Calculated properties

[DFT (r2SCAN)] CsAgHgS2 in I-4m2: volume = 26.9 Å³ per atom
[DFT (r2SCAN)] LiRh6Si4 in P-6m2: density = 7.96 g/cm³, energy above competing phases = 54 meV/atom, cohesive energy = 5.62 eV/atom, states at Fermi level = 0.38 per eV per atom
[DFT (r2SCAN)] CuNiRh2Te2 in P-4m2: magnetic moment = 0.00 μB per atom
[PBEsol+DMFT at 600 K] RuO2 in P42/mnm: magnetic ions' share of the states at the poorer edge of the gap by DMFT, taken as 0 if there is no gap or a wide band sets it = 0.0 %
[r2SCAN+U+rVV10] YAgMnBr6 in Pnn2: formation energy = -1.43 eV per atom
[DFT (r2SCAN)] OsAlGe in P4mm: volume = 16.3 Å³ per atom
[rev-vdW-DF2] HfIrSb in Pnma: volume = 19.7 Å³ per atom
[r2SCAN+rVV10] NaOH·3H2O in P63: theoretical band gap = 5.29 eV
[DFT (PBE)] Ba2GeSe4 in P21/m: density = 4.89 g/cm³, cohesive energy = 3.94 eV/atom
[DFT (r2SCAN)] Ti2CoIrP2 in Pmc21: volume = 12.9 Å³ per atom
[DFT (r2SCAN)] TaIrBe in Pnma: volume = 13.3 Å³ per atom
[r2SCAN+rVV10] LiSrLuTe3 in Cmcm: shear modulus = 16 GPa, Young's modulus = 41 GPa
[r2SCAN+rVV10] LiCrVTe3 in R-3: density = 5.98 g/cm³, energy above competing phases = 29 meV/atom, cohesive energy = 3.65 eV/atom, states at Fermi level = 0.31 per eV per atom
[r2SCAN+rVV10] B2SeS2 in Cm: density = 2.85 g/cm³, cohesive energy = 4.57 eV/atom
[the learned potential PET-MAD (on structures that it relaxed and DFT didn't)] NaSnN in P63mc, ion: Na, by: vacancy: migration barrier for Na by vacancies, by a learned potential = 0.55 eV
[DFT (PBE)] CsAl2I7 in I41md: density = 1.09 g/cm³, energy above competing phases = 27 meV/atom, cohesive energy = 2.55 eV/atom
[r2SCAN+U] Sr3MnAsF5 in P4/nmm: density = 4.58 g/cm³
[DD-r2SCANH with spin-orbit coupling] Li4BaTe3 in P4/mmm: excess of the least direct gap over the band gap by DD-r2SCANH = 0.00 eV
[hybrid DFT (HSE06)] KLaOsO6 in P312: theoretical band gap = 2.59 eV
[DFT (r2SCAN)] Sc9Cl11 in Amm2: formation energy = -1.82 eV per atom
[self-consistent phonons (a learned potential corrected by PBEsol, on DFT's structure as the potential relaxed it when warm)] YWN3 in Ama2, temperature: 300: lowest static frequency in the superlattice at 300 K by SCPH in a potential corrected to PBEsol = 65 cm⁻¹, static frequency of the softest mode that doubles the cell at 300 K by SCPH in a potential corrected to PBEsol = 65 cm⁻¹, static frequency of the lowest optical mode at Γ at 300 K by SCPH in a potential corrected to PBEsol = 101 cm⁻¹, anharmonicity σ at 300 K by SCPH in a potential corrected to PBEsol = 0.19, volume at 300 K by SCPH in a potential corrected to PBEsol = 11.82 Å³ per atom, vibrational free energy at 300 K by SCPH in a potential corrected to PBEsol = 46.7 meV per atom
[r2SCAN+U] MnSbO2F in Cc: volume = 15.2 Å³ per atom
[DFT (r2SCAN)] Na5(CN)(CN2)2 in I4mm: volume = 13.2 Å³ per atom
[hybrid DFT (HSE06)] PaU2Se6 in P-62m: formation energy = -1.69 eV per atom